Compound & Method & Remark & Result & observed \\
\hline
Fm-3m LaSb(100) on P42/mnm ZnSb2O6(100) & r2SCAN+rVV10 with HSE06 band edges & this method failed a lab check: a barrier's change between two metals on one substrate & n-type Schottky barrier -0.233 eV; p-type Schottky barrier 3.05 eV & - \\
Rh(001)/ZrSiO$_4$(100) & r2SCAN+rVV10 with HSE06 band edges & - & n-type Schottky barrier 2.36 eV & - \\
Pnma YAlO$_3$(100) covered by Fm-3m Au(111) & r2SCAN+rVV10 with HSE06 band edges & this method failed a lab check: a barrier's change between two metals on one substrate & n-type Schottky barrier 3.73 eV; p-type Schottky barrier 3.62 eV & - \\
P63/mmc Ti(0001) on F-43m AlSb(111)B & r2SCAN+rVV10 with HSE06 band edges & this method failed a lab check: a barrier's change between two metals on one substrate & n-type Schottky barrier 1.35 eV; p-type Schottky barrier 0.201 eV & Ti on AlSb: Schottky barrier for holes 0.53 eV (p-type) \\
F-43m BAs(110) covered by Im-3m W(110) & r2SCAN+rVV10 with HSE06 band edges & this method failed a lab check: a barrier's change between two metals on one substrate & n-type Schottky barrier 1.08 eV; p-type Schottky barrier 0.674 eV & - \\
Pmmn CuTe(001) on P-4m2 AlGaAs2(100) [zincblende (110)] & r2SCAN+rVV10 with HSE06 band edges & this method failed a lab check: a barrier's change between two metals on one substrate & n-type Schottky barrier 1.20 eV; p-type Schottky barrier 0.549 eV & - \\
Ho/CdS(0001) interface & r2SCAN with HSE06 band edges & this method failed a lab check: a barrier's change between two contacts on one III–V crystal; this method failed a lab check: a barrier's change between two nitrides or other such compounds on Si or Ge; 4f levels left out & n-type Schottky barrier -0.458 eV; p-type Schottky barrier 2.62 eV & - \\
R-3 BiI$_3$(0001) covered by Fm-3m Au(111) & r2SCAN+rVV10 with HSE06 band edges & this method failed a lab check: a barrier's change between two metals on one substrate & n-type Schottky barrier -0.0939 eV; p-type Schottky barrier 2.10 eV & - \\
Ir(001)/rutile-structured TiO$_2$(101) & r2SCAN+rVV10 with HSE06 band edges & - & n-type Schottky barrier 1.20 eV & - \\
SrGe/Ge(111) interface & r2SCAN with HSE06 band edges & - & n-type Schottky barrier 0.744 eV; p-type Schottky barrier -0.0913 eV & - \\
Fm-3m BaSe(100) covered by R-3m PtCoO$_2$(01-12) & r2SCAN+rVV10 with HSE06 band edges & this method failed a lab check: a barrier's change between two metals on one substrate & n-type Schottky barrier 1.37 eV; p-type Schottky barrier 1.30 eV & - \\
R3m InGaZnO$_4$(11-20) covered by P6$_3$/mmc La(0001) & r2SCAN+rVV10 with HSE06 band edges & this method failed a lab check: a barrier's change between two metals on one substrate & n-type Schottky barrier -0.186 eV; p-type Schottky barrier 3.17 eV & - \\
Im-3m W(100) on Fm-3m RbH(100) & r2SCAN+rVV10 with HSE06 band edges & this method failed a lab check: a barrier's change between two metals on one substrate & n-type Schottky barrier 0.394 eV; p-type Schottky barrier 3.51 eV & - \\
P-3m1 CaI$_2$(0001) covered by I4/m Nb$_{21}$S$_8$(110) & r2SCAN+rVV10 with HSE06 band edges & this method failed a lab check: a barrier's change between two metals on one substrate & n-type Schottky barrier 0.563 eV; p-type Schottky barrier 3.72 eV & - \\
Im-3m Mo(110) on C2/c ZnSiO3(110) & r2SCAN+rVV10 with HSE06 band edges & this method failed a lab check: a barrier's change between two metals on one substrate & n-type Schottky barrier 1.81 eV; p-type Schottky barrier 3.74 eV & - \\
monolayer GeSe on AuIn2(111) & r2SCAN+rVV10 with HSE06 band edges & this method failed a lab check: a barrier's change between two contacts, against spectra & n-type Schottky barrier 0.764 eV; p-type Schottky barrier 1.11 eV & - \\